DFT (PBE) predicts that indium trihydroxide (In(OH)3) in R-3, no. 148 has a heat of formation of -1.24 eV/atom. Experimentally, In(OH)3 (Im-3) has a formation enthalpy of -895 kJ/mol (298 K). revPBE gives ilmenite nickel titanium trioxide a heat of formation of -1.94 eV/atom. As measured, NiTiO3 (R-3) has a formation enthalpy of -287.35 kcal/mol (298 K). LAK gives thallium vanadium sulfide (Tl3VS4) in I-43m, no. 217 a heat of formation of -0.81 eV/atom. DFT (r2SCAN) gives cyanospinel potassium cadmium cyanide a heat of formation of -0.12 eV/atom.